BAs0.369P0.631 [F-43m, No. 216], randomly substituted solid solution
functional: r2SCAN meta-GGA
formation energy from the elements: -0.33 eV atom⁻¹

Cu0.254Al0.746 [Fm-3m], random alloy
functional: r2SCAN meta-GGA
formation energy from the elements: -0.05 eV atom⁻¹

NdTe2Se [Cmcm, No. 63]
functional: r2SCAN+rVV10
formation energy from the elements: -1.34 eV atom⁻¹

Co2Mn0.5V0.5Al [Fm-3m, No. 225], randomly substituted solid solution
functional: r2SCAN meta-GGA
formation energy from the elements: -0.43 eV atom⁻¹

Ba2B10O17 [P-1, No. 2]
functional: r2SCAN meta-GGA
formation energy from the elements: -2.77 eV atom⁻¹

Cu2Sr3O4Br2 [I4/mmm, No. 139]
functional: r2SCAN+rVV10
formation energy from the elements: -2.15 eV atom⁻¹

Y5Ge1.5Ga1.5 [P6_3/mcm, No. 193], randomly substituted solid solution
functional: r2SCAN meta-GGA
formation energy from the elements: -0.77 eV atom⁻¹

SrCo0.25Mo0.75O3 [P4/mmm, No. 123], randomly substituted solid solution
functional: r2SCAN+U
remark: The cell didn't keep the structure that is given, since the atoms of one kind of site moved 0.19 Å together, so its values are those of a distorted form; One of its two starts of the spins gave no result, and may have been far lower, so its energies are only upper limits
formation energy from the elements: -2.55 eV atom⁻¹

Nb2CP [P63/mmc]
functional: r2SCAN meta-GGA
formation energy from the elements: -0.89 eV atom⁻¹

La3Ta0.7Sb0.3O7 [Cmcm, No. 63], randomly substituted solid solution
functional: r2SCAN meta-GGA
formation energy from the elements: -3.50 eV atom⁻¹

CsLiGeSe3 [C2/m]
functional: r2SCAN+rVV10
formation energy from the elements: -0.87 eV atom⁻¹

Lu0.75Tb0.25VO4 [I41/amd], random alloy
functional: r2SCAN meta-GGA
formation energy from the elements: -3.26 eV atom⁻¹

PbLa2Br2 (lead lanthanum bromide) [P-3m1, No. 164]
functional: r2SCAN+rVV10
formation energy from the elements: -1.61 eV atom⁻¹

La2Si3O9 [P6_3/m, No. 176]
functional: r2SCAN meta-GGA
formation energy from the elements: -3.35 eV atom⁻¹

LaCo1.5Rh0.5Ge2 [I4/mmm, No. 139], randomly substituted solid solution
functional: r2SCAN meta-GGA
formation energy from the elements: -0.64 eV atom⁻¹

beta-strontium orthosilicate
functional: r2SCAN meta-GGA
formation energy from the elements: -3.30 eV atom⁻¹
experiment: formation enthalpy = -2329 kJ/mol (monoclinic)